DFT results

[PW91] rock-salt titanium nitride (Fm-3m), (001) face, 6.4 Å slab (remark: doubtful: it includes the strain energy of another functional's geometry): surface formation energy = 1.25 J/m^2
[vdW-DF-C09] GeSiO4 (P2/c), (001) surface, 7.0 Å film: ionization energy = 7.17 eV
[revTPSS] monoclinic YSc3AlN5 (Cm) (remark: doubtful: it includes the strain energy of another functional's geometry): formation energy = -1.68 eV atom⁻¹
[LDA] rhombohedral CdZnS2 (R3m), (11-20) face, 8.0 Å slab (remark: doubtful: it includes the strain energy of another functional's geometry): surface formation energy = 0.58 J/m^2
[LDA] 4H-germanium, (0001) face, hydrogen-terminated film, 13.1 Å thick: E_vac − E_CBM = 4.36 eV
[SevenNet-0 (machine-learned potential)] monoclinic sodium hydroxide, (010) face, 5.1 Å slab (remark: doubtful): surface formation energy = 0.46 J/m^2
[rigid-ion Morse (force field)] tetragonal TiGeO4 (P-421m), (001) face, 11.8 Å slab: surface formation energy = 2.38 J/m^2
[HSE06] orthorhombic WMoS4 (Pmma), two-dimensional (2D) nanosheet, 2-layer: ionization energy = 5.78 eV
[MACE-MPA-0 (machine-learned potential)] cubic Cr3Te (Fm-3m), (110) face, 8.3 Å slab: surface formation energy = 0.64 J/m^2
[WC] orthorhombic Zr2TaNbN4 (Pmm2), Sc substitutional on Zr (ScZr) (site 1 of 2), 25% Sc-doped: electronic DOS in a window of about ±0.4 eV centered on the Fermi energy = 0.343 states/eV per atom
[PBEsol] LaB2O4Cl (P-1), F substituting for O (site 3 of 4), 1 in 16: net magnetic moment of the simulation cell (spin only) = 1 μ_B, maximum local spin moment = 0.344 μ_B
[PBEsol] cubic indium phosphide (F-43m), (110) face, 16.6 Å slab: ionization energy = 5.18 eV; vs measured: ionisation energy 5.68 eV (single crystal, (110) face, photoelectric threshold)
[LDA] cubic Al4As3P (P-43m), Pb substitutional on Al (PbAl), 1 in every 16 substituted: net magnetic moment of the simulation cell (spin only) = 0.919 μ_B, maximum local spin moment = 0.192 μ_B
[PBEsol] trigonal Si3GeSn2 (P3m1), (11-20) face, hydrogen-terminated film, 8.2 Å thick: E_vac − E_CBM = 3.57 eV
[PET-MAD-S 1.6 (machine-learned potential)] B1 lead telluride, (001) face, 13.1 Å slab: surface formation energy = 0.19 J/m^2
[SCAN] w-aluminum nitride, (10-10) face, 8.1 Å slab: E_vac − E_CBM = 2.86 eV; vs measured: AlN (P63mc): electron affinity 1.9 eV
[WC] rhombohedral TiNbRu4Al2 (R-3m), (10-10) face, 3.7 Å slab: electron work function = 3.98 eV
[PBE] monoclinic Zn3STe2 (Cm), (010) face, 6.3 Å slab: surface formation energy = 0.27 J/m^2
[PBEsol] Nb4N5 (I4/m): formation energy = -1.28 eV atom⁻¹
[rev-vdW-DF2] monoclinic Sn2PtSSe5 (Cm), two-dimensional (2D) nanosheet, 2-layer (remark: doubtful): ionization energy = 5.87 eV
[PET-MAD-S 1.6 (machine-learned potential)] trigonal ZrTi2N3 (P-3m1), (10-10) face, 8.0 Å slab: surface formation energy = 2.82 J/m^2
[r²SCAN] AgCu3Ni2Sn2 (Pm), neutral Sn vacancy (site 2 of 2), 32-atom cell: electronic DOS in a window of about ±0.4 eV centered on the Fermi energy = 0.440 states/eV per atom
[PBE] chalcopyrite zinc germanium arsenide: second-order elastic constant C44 = 47.84 GPa, Voigt-Reuss-Hill Poisson ratio ν_VRH = 0.245, polycrystalline longitudinal sound velocity = 4.643 km s⁻¹, transverse elastic wave velocity in the polycrystal = 2.700 km s⁻¹, elastic-constant Debye temperature TD = 311.4 K; vs measured: transverse speed of sound 2.73 km/s, Debye temperature 263 K (from elastic constants)
[PBE] B27-titanium monoboride, (001) face, 9.1 Å slab: avg. NN distance rNN = 2.025 Å, height difference between the highest and lowest nuclei in the film = 8.043 Å, separation of the closest pair of atoms = 1.744 Å
[HSE06@PBE] Bi2Cl3I3, sheet: calculated band gap = 3.56 eV
[WC] monoclinic Sc2TiSiO7 (Cm), (010) face, 12.9 Å slab (remark: doubtful: it includes the strain energy of another functional's geometry): surface formation energy = 1.37 J/m^2
[PBEsol] 4H-zinc selenide, (10-10) face, 6.9 Å slab: E_vac − E_CBM = 4.06 eV; vs measured: ZnSe (cubic, F-43m): electron affinity 4.09 eV
[HSE06+D3(BJ)] CuPt-ordered In2SbAs (R3m), (11-20) face, 9.1 Å slab: E_vac − E_CBM = 3.87 eV
[PET-OMat-S (machine-learned potential)] monoclinic HgZn3S4 (Pm), P substitutional on S (PS) (site 3 of 4), +2% biaxial strain in the (010) plane ({11-20} of the parent hexagonal lattice), 1 in 16 substituted: energy of substitution = 1.78 eV
[PBEsol] trigonal TiSiC2 (P3m1): K0 = 180 GPa
[r²SCAN] MnPtSb (F-43m), (110) surface, 6.6 Å film: maximum local spin moment = 4.202 μ_B
[PBE+D3(BJ)] rhombohedral Re3WS4Se4 (R3m): formation energy = -0.41 eV atom⁻¹